Relaxed structures from a DFT study of Re on Zn's site in MgZnSe2 (P-4m2)

They can include metastable forms and reference structures, such as a clean host or a free molecule. Learned potentials proposed many of the starting structures, and made any amorphous part.

A periodic cell (Mg12ReSe24Zn11, charge -2, net moment 3 μB), relaxed in DD-RSH-CAM:
48
Lattice="-4.0806 -8.1612 -5.8158 4.0806 -8.1612 5.8158 -8.1612 4.0806 5.8158" pbc="T T T"
Zn -6.08 -6.102 -2.942
Re -2.141 -6.116 -2
Se -2.133 -8.578 -1.596
Se -6.097 -8.18 -1.578
Se -2.11 -3.655 -1.61
Se -6.123 -4.05 -1.539
Se -1.991 -12.216 -1.44
Mg -0.218 -7.707 -0.226
Mg -3.994 -7.746 -0.141
Mg -3.985 -4.432 -0.14
Mg -4.044 -12.115 0.061
Mg -12.177 -4.077 0.084
Mg -8.107 -4 0.057
Mg -0.002 -12.212 0.156
Se -0.074 -9.953 1.34
Se -0.018 -2.25 1.278
Se -4.034 -2.19 1.413
Se -4.071 -9.998 1.465
Se -8.089 -6.149 1.457
Se 0.096 -14.284 1.603
Se -8.231 -2.06 1.65
Se 0.038 -6.081 1.721
Se -4.146 -6.09 1.789
Zn -10.247 -6.355 2.647
Zn -6.071 -2.062 2.797
Zn -1.974 -2.062 2.791
Zn -6.05 -10.153 2.92
Zn -2.02 -10.137 2.873
Zn 2.098 -6.09 3.032
Zn -6.207 -6.105 3.105
Zn -2.027 -6.099 3.056
Se -6.074 -12.212 4.332
Se -6.094 -0.029 4.27
Se -6.14 -8.179 4.436
Se -2.03 -8.171 4.409
Se 2.105 -8.131 4.368
Se -6.156 -3.998 4.38
Se -2 -3.996 4.367
Mg -8.314 -0.417 5.53
Mg -4.074 -4.009 5.81
Mg -4.036 -0.021 5.754
Mg -4.074 -8.234 5.937
Mg 0.047 -8.216 5.864
Se -4.036 -6.062 7.282
Se 0.002 -6.09 7.297
Se -4.056 -1.998 7.365
Zn -6.193 -5.846 8.488
Zn -2.016 -6.103 8.755

A periodic cell (Mg12ReSe24Zn11, charge -3, net moment 2 μB), relaxed in DD-RSH-CAM:
48
Lattice="-4.0806 -8.1612 -5.8158 4.0806 -8.1612 5.8158 -8.1612 4.0806 5.8158" pbc="T T T"
Mg -4.002 -8.16 -5.674
Zn -6.07 -6.102 -2.923
Re -2.101 -6.114 -2.009
Se -2.111 -8.597 -1.701
Se -2.082 -3.636 -1.706
Se -6.085 -8.201 -1.587
Se -6.128 -4.036 -1.524
Se -1.971 -12.203 -1.405
Mg -3.896 -7.578 -0.28
Mg -0.322 -7.583 -0.264
Mg -3.894 -4.58 -0.265
Mg -0.232 -4.62 -0.331
Mg -4.046 -12.101 0.075
Mg -8.104 -3.988 0.084
Mg 0.006 -12.205 0.213
Se -0.037 -2.302 1.247
Se -0.106 -9.903 1.326
Se -4.068 -9.966 1.447
Se -8.073 -6.17 1.443
Se -4.044 -2.236 1.387
Se 0.117 -14.28 1.662
Se -8.278 -2.063 1.71
Se -4.153 -6.093 1.809
Se 0.079 -6.082 1.788
Zn -10.256 -6.389 2.606
Zn -6.074 -2.078 2.8
Zn -1.99 -2.073 2.766
Zn -6.027 -10.147 2.919
Zn -2.039 -10.134 2.874
Zn -6.199 -6.092 3.123
Zn -2.027 -6.104 3.052
Zn 2.119 -6.088 3.095
Se -6.077 -12.208 4.35
Se -6.104 -0.039 4.282
Se -2.046 -8.175 4.437
Se 2.121 -8.136 4.412
Se -6.188 -3.993 4.413
Se -2.001 -3.993 4.374
Se -6.149 -8.18 4.458
Mg -4.024 -0.037 5.736
Mg -4.083 -3.993 5.802
Mg 0.04 -8.234 5.887
Mg -4.091 -8.243 5.975
Se -0.009 -6.088 7.308
Se -4.038 -6.04 7.28
Se -4.052 -1.996 7.384
Zn -6.223 -5.804 8.465
Zn -2.029 -6.112 8.775

A periodic cell (Mg12ReSe24Zn11, net moment 1 μB), relaxed in DD-RSH-CAM with forces of up to 0.20 eV/Å left:
48
Lattice="-4.0806 -8.1612 -5.8158 4.0806 -8.1612 5.8158 -8.1612 4.0806 5.8158" pbc="T T T"
Zn -6.243 -6.119 -2.872
Se -2.034 -8.105 -1.572
Se -2.037 -4.13 -1.567
Se -2.043 -12.236 -1.51
Se -6.143 -8.176 -1.509
Se -6.152 -4.063 -1.502
Mg -4.082 -12.235 0
Mg -0.017 -12.237 0.012
Mg -8.15 -8.164 0.034
Mg -4.08 -8.149 -0.039
Mg -8.151 -4.063 0.047
Mg -4.082 -4.111 -0.042
Mg -0.027 0.002 0.013
Se -0.142 -14.279 1.533
Se -4.09 -10.184 1.489
Se -0.022 -10.175 1.481
Se -8.134 -6.12 1.527
Se -4.075 -6.129 1.493
Se -0.002 -6.12 1.492
Se -4.018 -2.061 1.468
Se 0.018 -2.062 1.476
Se -8.053 -2.034 1.591
Re -10.235 -2.03 2.767
Zn -6.111 -10.197 2.928
Zn -2.053 -10.192 2.893
Zn 2.009 -10.198 2.898
Zn -10.196 -6.119 2.897
Zn -6.095 -6.134 2.929
Zn -2.036 -6.124 2.899
Zn 2.032 -6.12 2.905
Zn -5.993 -2.043 2.939
Zn -2.003 -2.049 2.893
Se -2.049 -8.162 4.311
Se 2.027 -8.164 4.307
Se -6.083 -4.09 4.322
Se -2.033 -4.084 4.301
Se -6.086 0.004 4.325
Se -6.12 -12.221 4.358
Se -6.112 -8.171 4.352
Mg -0.01 -8.158 5.817
Mg -8.156 -4.058 5.774
Mg -4.055 -4.082 5.834
Mg -8.159 -0.022 5.776
Mg -4.061 -8.165 5.854
Se -4.092 -6.113 7.341
Se -0.073 -6.115 7.319
Se -4.073 -2.045 7.346
Zn -2.075 -6.104 8.765

A periodic cell (Mg12ReSe24Zn11, charge +5), relaxed in DD-RSH-CAM with forces of up to 0.14 eV/Å left:
48
Lattice="-4.0806 -8.1612 -5.8158 4.0806 -8.1612 5.8158 -8.1612 4.0806 5.8158" pbc="T T T"
Re -2.048 -6.116 -2.91
Zn -6.465 -6.1 -2.678
Se -2.035 -8.015 -1.679
Se -6.109 -8.184 -1.562
Se -2.085 -4.259 -1.632
Se -2.06 -12.246 -1.494
Se -6.083 -4.018 -1.528
Mg -8.174 -4.189 -0.14
Mg -8.145 -8.148 -0.02
Mg -4.264 -8.134 0.105
Mg -4.287 -4.124 0.192
Se -4.052 -10.193 1.457
Se -0.051 -10.216 1.524
Se -8.117 -6.076 1.492
Se -4.058 -2.025 1.493
Se -0.04 -2.03 1.498
Se 0.181 -14.293 1.622
Se -4.019 -6.151 1.559
Se -0.021 -6.126 1.563
Se -8.334 -1.987 1.659
Zn -10.19 -6.46 2.641
Zn -6.132 -10.186 2.758
Zn -2.112 -10.123 2.903
Zn -6.084 -6.15 2.893
Zn -2.062 -2.109 2.929
Zn -2.016 -6.126 2.998
Zn -5.747 -2.021 3.197
Se -6.08 -12.17 4.22
Se -6.11 -8.211 4.235
Se -2.018 -8.179 4.346
Se -6.156 -4.117 4.29
Se -2.077 -4.087 4.321
Se -6.136 0.08 4.286
Se 2.03 -8.1 4.352
Mg -8.122 -7.954 5.634
Mg -4.103 -7.926 5.645
Mg -0.011 -8.142 5.843
Mg -4.089 -4.075 5.822
Mg -0.044 -4.043 5.785
Mg -8.027 -4.045 5.937
Mg -8.005 -0.049 5.932
Se 0.012 -6.082 7.274
Se -4.12 -2.018 7.277
Se -4.081 -6.128 7.364
Zn -6.144 -5.733 8.499
Zn -1.994 -6.059 8.673
Zn -6.088 -2.017 8.713
Mg -4.01 -4.286 11.433

A periodic cell (Mg12ReSe24Zn11, charge +1, net moment 2 μB), relaxed in DD-RSH-CAM:
48
Lattice="-4.0806 -8.1612 -5.8158 4.0806 -8.1612 5.8158 -8.1612 4.0806 5.8158" pbc="T T T"
Zn -6.101 -6.131 -2.906
Re -2.079 -6.078 -2.902
Se -2.041 -12.208 -1.512
Se -6.113 -8.154 -1.503
Se -2.024 -8.062 -1.484
Se -6.085 -4.086 -1.513
Se -2.002 -4.124 -1.424
Mg -8.175 -4.123 -0.079
Mg -4.119 -8.131 0.05
Mg 0.04 -8.14 0.079
Mg -4.113 -4.093 0.071
Se 0.056 -14.317 1.425
Se -4.054 -10.199 1.488
Se 0.007 -10.231 1.51
Se -8.178 -6.1 1.491
Se -8.261 -2.061 1.487
Se -4.121 -2.035 1.526
Se -0.021 -2.008 1.534
Se -4.081 -6.118 1.553
Se 0.001 -6.121 1.573
Zn -6.12 -10.197 2.849
Zn -2.036 -10.202 2.908
Zn -10.204 -6.088 2.894
Zn -6.148 -6.103 2.903
Zn -6.157 -2.035 2.936
Zn -2.073 -2.045 2.931
Zn -2.046 -6.122 2.96
Se -6.108 -12.247 4.234
Se -6.124 -8.166 4.258
Se -2.034 -8.185 4.329
Se 2.038 -8.188 4.302
Se -6.155 -4.077 4.315
Se -2.055 -4.075 4.332
Se -6.142 0.012 4.305
Mg -8.14 -8.125 5.749
Mg 0.01 -8.171 5.822
Mg -4.109 -8.136 5.761
Mg -4.104 -4.084 5.817
Mg 0 -4.078 5.809
Mg -4.091 0.009 5.805
Mg -8.089 -0.006 5.917
Se -4.078 -6.143 7.31
Se 0.044 -6.123 7.305
Se -4.094 -2.033 7.303
Zn -6.106 -6.138 8.71
Zn -2.015 -6.138 8.679
Zn -6.095 -2.036 8.745
Mg -4.047 -4.154 11.542

A periodic cell (Mg12ReSe24Zn11, charge +1, net moment 4 μB), relaxed in DD-RSH-CAM:
48
Lattice="-4.0806 -8.1612 -5.8158 4.0806 -8.1612 5.8158 -8.1612 4.0806 5.8158" pbc="T T T"
Zn -2.061 -10.209 -2.907
Zn -6.15 -6.15 -2.879
Se -2.032 -12.238 -1.49
Se -6.155 -8.176 -1.495
Se -6.079 -4.092 -1.511
Se -1.905 -4.109 -1.464
Se -2.171 -8.124 -1.425
Mg -0.023 -8.158 0.034
Mg -8.175 -8.116 0.03
Mg -4.054 -4.118 0.005
Mg -8.15 -4.046 -0.025
Mg -4.213 -8.162 0.108
Se -8.173 -1.909 1.446
Se 0.009 -14.415 1.456
Se 0.003 -10.251 1.49
Se -4.079 -10.231 1.525
Se -8.191 -6.051 1.524
Se -4.098 -6.106 1.548
Se 0.007 -6.141 1.543
Se -4.092 -2.061 1.484
Se -0.019 -2.05 1.542
Zn -6.13 -10.205 2.894
Zn -2.032 -10.212 2.902
Zn -6.151 -6.085 2.923
Zn -2.04 -6.11 2.922
Zn 2.055 -6.129 2.927
Zn -2.077 -2.058 2.925
Re -10.199 -2.049 2.906
Zn -6.1 -2.008 2.922
Se -6.094 -12.243 4.286
Se -6.131 -8.151 4.275
Se -2.008 -8.169 4.281
Se 2.031 -8.205 4.288
Se -2.062 -4.082 4.322
Se -6.18 -4.043 4.311
Se -6.096 0.03 4.296
Mg -4.068 -8.045 5.709
Mg -8.15 3.954 5.726
Mg -8.134 -8.2 5.799
Mg 0.005 -8.176 5.812
Mg -0.011 -4.078 5.805
Mg -4.115 -4.034 5.804
Mg -8.035 -0.02 5.903
Se -4.055 -6.084 7.297
Se 0.031 -6.127 7.296
Se -4.091 -2.01 7.325
Zn -6.096 -6.114 8.653
Zn -2.008 -6.108 8.693

A periodic cell (Mg12ReSe24Zn11, net moment 3 μB), relaxed in DD-RSH-CAM with forces of up to 0.12 eV/Å left:
48
Lattice="-4.0806 -8.1612 -5.8158 4.0806 -8.1612 5.8158 -8.1612 4.0806 5.8158" pbc="T T T"
Zn -2.04 -10.146 -2.879
Zn -6.168 -6.138 -2.913
Se -2.044 -12.22 -1.517
Se -6.132 -8.164 -1.496
Se -2.058 -8.084 -1.479
Se -6.115 -4.093 -1.521
Se -2.011 -4.133 -1.462
Mg -8.163 -8.144 0.023
Mg -4.103 -8.143 0.016
Mg 0.001 -8.144 0.014
Mg -8.153 -4.069 -0.014
Mg -4.086 -4.107 0.002
Se -0.085 -14.312 1.455
Se -4.084 -10.201 1.5
Se 0 -10.215 1.49
Se -8.165 -6.093 1.519
Se -4.086 -6.119 1.529
Se 0.009 -6.118 1.524
Se -4.045 -2.053 1.497
Se -8.083 -2.018 1.474
Se 0.018 -2.028 1.508
Re -10.217 -2.013 2.839
Zn 2.025 -10.254 2.918
Zn -6.12 -10.202 2.903
Zn -2.039 -10.209 2.897
Zn -6.127 -6.105 2.922
Zn -2.034 -6.116 2.915
Zn 2.046 -6.122 2.924
Zn -6.072 -2.032 2.912
Zn -2.017 -2.041 2.909
Se -6.119 -12.239 4.308
Se -6.123 -8.161 4.306
Se -2.03 -8.166 4.294
Se 2.023 -8.191 4.288
Se -6.122 -4.067 4.324
Se -2.042 -4.077 4.317
Se -6.109 0.003 4.319
Mg -8.165 -8.17 5.796
Mg -0.001 -8.169 5.819
Mg -4.073 -8.149 5.788
Mg -4.081 -4.082 5.827
Mg 0.003 -4.082 5.815
Mg -8.125 -0.006 5.845
Se -4.102 -6.13 7.322
Se -0.042 -6.124 7.318
Se -4.083 -2.037 7.327
Zn -2.069 -6.124 8.727
Mg -4.093 -4.105 11.593

A periodic cell (Mg12ReSe24Zn11, net moment 5 μB), relaxed in DD-RSH-CAM with forces of up to 0.12 eV/Å left:
48
Lattice="-4.0806 -8.1612 -5.8158 4.0806 -8.1612 5.8158 -8.1612 4.0806 5.8158" pbc="T T T"
Zn -6.182 -6.134 -2.908
Se -2.051 -12.247 -1.516
Se -6.123 -8.16 -1.499
Se -6.113 -4.095 -1.522
Se -2.041 -8.232 -1.447
Se -2.033 -3.995 -1.446
Mg -8.158 -8.152 0.013
Mg -4.095 -8.162 0.02
Mg 0.01 -8.165 0.02
Mg -8.15 -4.092 -0.018
Mg -4.093 -4.077 0.011
Se -0.124 -14.292 1.435
Se -8.035 -2.037 1.446
Se -4.089 -10.21 1.515
Se 0.003 -10.215 1.506
Se -8.158 -6.111 1.514
Se -4.081 -6.115 1.513
Se 0 -6.118 1.505
Se -4.052 -2.036 1.516
Se 0.018 -2.031 1.519
Re -10.208 -2.029 2.84
Zn -6.124 -10.204 2.912
Zn -2.039 -10.209 2.901
Zn 2.029 -10.182 2.903
Zn -10.195 -6.132 2.913
Zn -6.12 -6.111 2.917
Zn -2.035 -6.114 2.909
Zn 2.038 -6.119 2.908
Zn -6.064 -2.032 2.931
Zn -2.019 -2.04 2.916
Se -6.122 -12.243 4.312
Se -6.123 -8.16 4.309
Se -2.032 -8.162 4.29
Se 2.031 -8.152 4.296
Se -6.121 -4.075 4.322
Se -2.042 -4.079 4.313
Se -6.118 0.009 4.322
Mg -8.173 -8.151 5.795
Mg -0.002 -8.169 5.811
Mg -4.07 -8.143 5.793
Mg -4.078 -4.076 5.823
Mg -0.001 -4.082 5.816
Mg -8.143 0.009 5.839
Se -4.098 -6.121 7.319
Se -0.044 -6.128 7.314
Se -4.083 -2.035 7.327
Zn -2.067 -6.122 8.726
Mg -4.092 -4.108 11.608

A periodic cell (Mg12ReSe24Zn11, charge +2, net moment 3 μB), relaxed in DD-RSH-CAM:
48
Lattice="-4.0806 -8.1612 -5.8158 4.0806 -8.1612 5.8158 -8.1612 4.0806 5.8158" pbc="T T T"
Zn -6.334 -6.111 -2.779
Se -2.053 -8.077 -1.637
Se -2.043 -4.161 -1.631
Se -2.04 -12.237 -1.5
Se -6.137 -8.191 -1.522
Se -6.146 -4.034 -1.493
Mg -4.093 -12.222 -0.007
Mg -8.14 -8.17 0.032
Mg -4.143 -8.134 0.001
Mg -8.167 -4.091 0.017
Mg -4.132 -4.133 0.008
Se -4.073 -10.177 1.473
Se -0.047 -10.18 1.469
Se -8.11 -6.111 1.517
Se -4.056 -6.136 1.511
Se -0.008 -6.13 1.508
Se -4.016 -2.066 1.451
Se -0.011 -2.065 1.458
Se -0.11 -14.28 1.625
Se -8.056 -2.019 1.661
Zn -10.191 -6.251 2.771
Re -10.209 -2.036 2.778
Zn -6.107 -10.189 2.884
Zn -2.075 -10.164 2.9
Zn -6.077 -6.146 2.933
Zn -2.032 -6.127 2.932
Zn -2.021 -2.076 2.904
Zn -5.882 -2.044 3.025
Se -6.106 -12.199 4.334
Se -6.103 -8.185 4.335
Se -2.043 -8.168 4.329
Se 2.031 -8.16 4.323
Se -6.081 -4.103 4.319
Se -2.034 -4.087 4.304
Se -6.079 0.023 4.315
Mg -0.013 -8.151 5.825
Mg -8.152 -8.124 5.785
Mg -4.07 -8.111 5.811
Mg -4.044 -4.073 5.832
Mg -8.109 -4.042 5.797
Mg -8.1 -0.052 5.802
Se -4.065 -6.114 7.342
Se -0.043 -6.101 7.307
Se -4.076 -2.043 7.337
Zn -6.144 -5.982 8.592
Zn -6.115 -2.04 8.711
Zn -2.037 -6.084 8.753
Mg -4.074 -4.113 11.6

A periodic cell (Mg12ReSe24Zn11, charge +1, net moment 4 μB), relaxed in HSE06:
48
Lattice="-4.0806 -8.1612 -5.8158 4.0806 -8.1612 5.8158 -8.1612 4.0806 5.8158" pbc="T T T"
Zn -2.061 -10.209 -2.907
Zn -6.15 -6.151 -2.878
Se -2.032 -12.237 -1.502
Se -6.155 -8.176 -1.508
Se -6.079 -4.092 -1.524
Se -1.906 -4.109 -1.476
Se -2.172 -8.124 -1.437
Mg -0.023 -8.158 0.034
Mg -8.174 -8.116 0.03
Mg -4.055 -4.118 0.004
Mg -8.15 -4.046 -0.025
Mg -4.214 -8.162 0.108
Se 0.008 -14.415 1.469
Se 0.003 -10.25 1.503
Se -4.079 -10.231 1.537
Se -8.191 -6.051 1.537
Se -4.091 -2.061 1.496
Se -8.173 -1.908 1.458
Se -4.097 -6.106 1.56
Se 0.007 -6.141 1.556
Se -0.02 -2.05 1.554
Zn -6.129 -10.205 2.894
Zn -2.032 -10.212 2.902
Zn -6.151 -6.086 2.923
Zn -2.04 -6.11 2.922
Zn 2.055 -6.129 2.927
Zn -2.077 -2.058 2.925
Re -10.199 -2.048 2.906
Zn -6.1 -2.009 2.922
Se -6.094 -12.243 4.274
Se -6.131 -8.151 4.262
Se -2.008 -8.169 4.268
Se 2.031 -8.205 4.276
Se -2.062 -4.082 4.309
Se -6.179 -4.043 4.298
Se -6.096 0.03 4.284
Mg -4.068 -8.045 5.709
Mg -8.15 3.954 5.726
Mg -8.134 -8.199 5.799
Mg 0.004 -8.176 5.812
Mg -0.011 -4.078 5.805
Mg -4.114 -4.034 5.804
Mg -8.035 -0.02 5.903
Se -4.054 -6.084 7.309
Se 0.032 -6.127 7.308
Se -4.091 -2.01 7.338
Zn -6.096 -6.114 8.653
Zn -2.008 -6.108 8.693

A periodic cell (Mg12ReSe24Zn11, charge +1, net moment 4 μB), relaxed in DD-RSH-CAM:
48
Lattice="-4.0806 -8.1612 -5.8158 4.0806 -8.1612 5.8158 -8.1612 4.0806 5.8158" pbc="T T T"
Zn -6.138 -6.098 -2.905
Re -2.043 -6.114 -2.899
Se -2.059 -12.204 -1.525
Se -6.084 -8.136 -1.522
Se -1.907 -8.137 -1.467
Se -6.119 -4.065 -1.53
Se -2.152 -4.1 -1.428
Mg -8.182 -4.199 -0.094
Mg -4.083 -12.24 0.003
Mg -4.059 -8.129 -0.001
Mg -0.009 -4.073 0.034
Mg -4.198 -4.069 0.098
Se 0.012 -14.167 1.441
Se -4.071 -10.183 1.475
Se -0.008 -10.198 1.533
Se -8.143 -6.155 1.49
Se -4.065 -6.128 1.528
Se 0 -6.093 1.547
Se -8.169 -2.179 1.466
Se -4.094 -2.01 1.538
Se -0.008 -1.989 1.498
Zn -10.186 -6.13 2.847
Zn -6.121 -10.207 2.863
Zn -2.067 -10.174 2.906
Zn 2.029 -10.185 2.902
Zn -6.105 -6.142 2.908
Zn -2.041 -6.114 2.947
Zn -2.034 -2.032 2.924
Zn -6.102 -2.062 2.958
Se -6.138 -12.252 4.255
Se -6.11 -8.186 4.283
Se -2.055 -8.165 4.331
Se 2.045 -8.157 4.316
Se -6.096 -4.108 4.315
Se -2.038 -4.068 4.319
Se -6.16 -0.007 4.312
Mg -8.159 -8.044 5.725
Mg -8.138 -12.216 5.785
Mg -4.105 -8.2 5.81
Mg -0.003 -8.163 5.81
Mg -4.061 -4.11 5.832
Mg -4.078 -0.029 5.788
Mg -8.039 -4.051 5.908
Se -4.102 -6.174 7.332
Se 0.009 -6.121 7.31
Se -4.09 -2.053 7.308
Zn -2.045 -6.146 8.701
Zn -6.104 -2.025 8.728
